Computed values

Within one-shot HSE06 on r2SCAN+rVV10 orbitals and geometries, an m-ZrO2 (001) slab in vacuum (P21/c, 6 cation layers) (2×1 cell, bare, doped with 2 La for Zr and 1 O vacancy per 54 Å² cell, dopants in the outermost cation layer) (remark: not checked against measurements; includes a lasting rearrangement of the host) is found to have an E_sol (from h-La2O3, releasing m-ZrO2) of -0.652 eV per La.